DFT results

* Nb2Mo5 [I4/mmm], +1.6% uniaxial strain along [110]: DFT-HSE06 calculated band gap E_g 0.00 eV